Simulation summary

Q: What does SevenNet-0 (machine-learned potential) give for Li2H in P-3m1 (remark: without LO-TO splitting)?
A: The top zone-centre optical mode is 611 cm-1.